{"formula": "CaF2-type platinum dialuminide", "case": "neutral Pt vacancy (V_Pt), supercell of 48 atoms", "xc": "PBEsol", "mean outward shift of the defect site's first shell of neighbours [Å]": -0.014, "largest shift of a host atom [Å]": 0.038}
{"formula": "monoclinic In3AsSb2", "sg": "No. 8", "case": "neutral Sb vacancy (V_Sb), supercell of 30 atoms", "xc": "PBE", "mean outward shift of the defect site's first shell of neighbours [Å]": -0.106, "largest shift of a host atom [Å]": 0.714}
{"formula": "BN", "sg": "P-6m2", "case": "neutral B vacancy (site 2 of 2), 36-atom cell", "xc": "rev-vdW-DF2", "mean outward shift of the defect site's first shell of neighbours [Å]": 0.108, "largest shift of a host atom [Å]": 0.108}
{"formula": "trigonal TaW3S7Se", "sg": "No. 156", "case": "neutral S vacancy (V_S) (site 2 of 7), supercell of 36 atoms", "xc": "PBE+D3(BJ)", "mean outward shift of the defect site's first shell of neighbours [Å]": -0.022, "largest shift of a host atom [Å]": 0.038}
{"formula": "tetragonal ordered Hf0.25Zr0.75O2", "sg": "No. 115", "case": "neutral Zr vacancy (V_Zr) (site 1 of 2), supercell of 48 atoms", "xc": "PBEsol", "mean outward shift of the defect site's first shell of neighbours [Å]": 0.076, "largest shift of a host atom [Å]": 0.182}
{"formula": "orthorhombic In2Ga4P3Sb3", "sg": "No. 25", "case": "neutral Ga vacancy (V_Ga) (next to 4 P), supercell of 24 atoms", "xc": "r²SCAN", "mean outward shift of the defect site's first shell of neighbours [Å]": -0.278, "largest shift of a host atom [Å]": 0.573}
{"formula": "orthorhombic ordered Ge0.5Si0.5O2", "sg": "No. 47", "case": "neutral Ge vacancy (V_Ge) (site 1 of 2), supercell of 36 atoms", "xc": "PBEsol", "mean outward shift of the defect site's first shell of neighbours [Å]": 0.052, "largest shift of a host atom [Å]": 0.097}
{"formula": "PtNiGeSi", "sg": "P21/m", "case": "neutral Pt vacancy, 32-atom cell", "xc": "PBE", "mean outward shift of the defect site's first shell of neighbours [Å]": -0.081, "largest shift of a host atom [Å]": 0.184}
{"formula": "rhombohedral Ga7P4As3", "sg": "No. 146", "case": "neutral Ga vacancy (V_Ga) (site 3 of 3), supercell of 42 atoms", "xc": "PBEsol", "mean outward shift of the defect site's first shell of neighbours [Å]": -0.209, "largest shift of a host atom [Å]": 0.215}
{"formula": "tetragonal ordered CdSe0.5Te0.5", "sg": "No. 115", "case": "neutral Cd antisite on the Te site (Cd_Te), supercell of 32 atoms", "xc": "PBE", "mean outward shift of the defect site's first shell of neighbours [Å]": -0.115, "largest shift of a host atom [Å]": 0.745}
{"formula": "rhombohedral Sc2BiFeO6", "sg": "No. 146", "case": "neutral Bi antisite on the Sc site (Bi_Sc) (site 1 of 2), supercell of 40 atoms", "xc": "PBE", "mean outward shift of the defect site's first shell of neighbours [Å]": 0.173, "largest shift of a host atom [Å]": 0.273}
{"formula": "rhombohedral InGaMgO4", "sg": "No. 160", "case": "neutral Ga vacancy (V_Ga), supercell of 28 atoms", "xc": "PBE", "mean outward shift of the defect site's first shell of neighbours [Å]": 0.151, "largest shift of a host atom [Å]": 0.368}
{"formula": "hexagonal WTaS4", "sg": "No. 187", "case": "neutral Ta vacancy (V_Ta), supercell of 24 atoms", "xc": "rev-vdW-DF2", "mean outward shift of the defect site's first shell of neighbours [Å]": 0.030, "largest shift of a host atom [Å]": 0.073}
{"formula": "SiGe2N4", "sg": "I-42d", "case": "neutral Si vacancy, 28-atom cell", "xc": "r²SCAN", "mean outward shift of the defect site's first shell of neighbours [Å]": 0.090, "largest shift of a host atom [Å]": 0.135}
{"formula": "tetragonal ordered Sn0.5Si0.5O2", "sg": "No. 113", "case": "neutral O vacancy (V_O) (4-fold site), supercell of 24 atoms", "xc": "PBEsol", "mean outward shift of the defect site's first shell of neighbours [Å]": -0.149, "largest shift of a host atom [Å]": 0.548}
{"formula": "gallium phosphide", "case": "neutral P vacancy (V_P), supercell of 32 atoms", "xc": "PBEsol", "mean outward shift of the defect site's first shell of neighbours [Å]": -0.195, "largest shift of a host atom [Å]": 0.195}